DFT results

Task: estimate the r2SCAN meta-GGA result for CaLaMgSbO₆ (space group #7).
Answer: ΔH_f -2.87 eV per atom

Q: What does r2SCAN meta-GGA give for La₃In₇ (space group #65)?
A: The ΔH_f is -0.59 eV per atom.

Q: What does r2SCAN+rVV10 give for CrSiS3 (space group R-3)?
A: The ΔH_f is -0.85 eV per atom.

Q: What does r2SCAN+rVV10 give for Pb3GeTe4 (space group P4/mmm)?
A: The ΔH_f is -0.33 eV per atom.

Task: estimate the r2SCAN meta-GGA result for Gd3Ni7B2 (space group P63/mmc).
Answer: ΔH_f -0.44 eV per atom

Task: estimate the r2SCAN meta-GGA result for orthorhombic MnFeP.
Answer: ΔH_f -0.50 eV per atom

Task: estimate the DFT (PBEsol) result for spinel ZnGa2O4 (space group Fd-3m).
Answer: ΔH_f -1.86 eV per atom

Task: estimate the r2SCAN meta-GGA result for Bi6SnO12 (space group R-3).
Answer: ΔH_f -1.24 eV per atom

Task: estimate the r2SCAN+rVV10 result for orthorhombic perovskite calcium titanate.
Answer: ΔH_f -3.51 eV per atom
In the lab, CaTiO3 (Pnma) shows a formation enthalpy of -397.4 kcal/mol, or -3.447 eV/atom.

Task: estimate the HSEsol result for Pb2TeBr2 (space group P-3m1).
Answer: ΔH_f -0.74 eV per atom

Q: What does rev-vdW-DF2 give for LiZr₃Te₆ (space group #162)?
A: The ΔH_f is -0.94 eV per atom.

Q: What does r2SCAN+U give for CuMn2O5 (space group C2/c)?
A: The ΔH_f is -1.51 eV per atom.